First-principles data

| Crystal | Symmetry | System | Method | Calculated band-gap energy [eV] |
|---|---|---|---|---|
| AgCo<sub>7</sub>O<sub>8</sub> | R-3m, #166 | under uniaxial strain of -1.5% in the [0001] direction | GGA-PBE | 0.00 |